{"formula": "PbThMo10Re2Se6S10", "sg": "P-1", "xc": "r²SCAN", "net magnetization [μ_B/atom]": 0.00}